First-principles data

r²SCAN+rVV10 gives Sn3GeSe4 [Pm] a hole eff. mass (b direction) of 0.23 m_0, a hole effective mass mh* at 10° from the (100) normal of 0.30 m_0 and a hole effective mass mh* at 10° from [001] of 1.8 m_0.
r2SCAN gives ZnH2C4O4 [C2/c] a hole effective mass at 18° from the c* axis of 8.2 m_0, a hole effective mass at 18 degrees from the crystallographic a direction of 9.3 m_0 and a hole eff. mass (b direction) of 17 m_0.
r2SCAN gives Rb2CdPu3O12 [P1] a hole effective mass mh* at 16° from the (100) normal of 11 m_0 and a [01−1] hole mass of 31 m_0.
r2SCAN predicts that NaGaOSe [Pmc2_1] has a hole eff. mass (a direction) of 0.60 m_0, an effective mass of holes in the c direction of 2.3 m_0 and a hole eff. mass (b direction) of 2.9 m_0.
r²SCAN+rVV10 gives KLi2AcSb2 [P-3m1] a hole effective mass in the ab plane of 0.39 m_0 and an effective mass of holes in the c direction of 0.95 m_0.
r²SCAN+U+rVV10 predicts that RbNiI3 [P63/mmc] has a hole effective mass in the ab plane of 0.86 m_0 and an effective mass of holes in the c direction of 1.4 m_0.
r²SCAN+rVV10 predicts that TlGeCl2F [P21/m] has a hole mass along an axis tilted 7° from [101] of 1.8 m_0, a hole eff. mass (b direction) of 4.0 m_0 and a hole mass along an axis tilted 17° from [10−1] of 4.4 m_0.
r²SCAN+rVV10 gives Na2NpBr6 [P42/mnm] an effective mass of holes in the c direction of 16 m_0.
r²SCAN+rVV10 predicts that PbSe [P6_3mc] has a hole effective mass in the ab plane of 0.45 m_0 and an effective mass of holes in the c direction of 0.18 m_0. When PbSe (halite, Fm-3m) is measured, the hole mass is 0.34 m_e.
r²SCAN+rVV10 predicts that N2O3 [P2_12_12_1] has a hole eff. mass (a direction) of 3.9 m_0, a hole eff. mass (b direction) of 4.3 m_0 and an effective mass of holes in the c direction of 20 m_0.
r2SCAN gives SmPuN2Br [P2_1/m] a hole eff. mass (b direction) of 1.9 m_0 and an effective mass of holes in the c direction of 3.3 m_0.
r²SCAN+rVV10 gives Rb4US5 [I4] a hole effective mass in the ab plane of 8.0 m_0 and an effective mass of holes in the c direction of 11 m_0.
r²SCAN+U gives LiFeGe2O6 [C2/c] a hole effective mass at 15 degrees from the crystallographic a direction of 2.0 m_0, a hole eff. mass (b direction) of 2.9 m_0 and a hole effective mass at 15° from the c* axis of 14 m_0.
r²SCAN+U predicts that KCrP2O7 [P21/c] has a hole effective mass at 17° from the c* axis of 34 m_0.
r2SCAN gives LiTlZnSe2 [C2/m] a hole effective mass at 5° from the c* axis of 0.35 m_0, a hole eff. mass (b direction) of 0.99 m_0 and a hole effective mass at 5 degrees from the crystallographic a direction of 2.5 m_0.
r2SCAN gives Cu2PdF6 [C2/c] a hole effective mass mh* at 5° from [001] of 10 m_0.